First-principles data

Hf$_5$NbRu$_4$ (#123); PBEsol; lowest Γ-point phonon frequency excluding acoustic modes (imaginary reported as negative): 49.23 cm^-1